Computed values

crystal & space group & theory & density of states N(E) averaged over approximately EF ± 0.2 eV [states/eV per atom] & maximum site-projected spin moment [Bohr magnetons] \\
\hline
La2CoGeO6 & P4/mmm, No. 123 & PW91+U & 0.010 & 2.739 \\